Q: What does r²SCAN give for Mg6Al7 (R-3m)?
A: The minimum anti-site pair energy is 0.43 eV.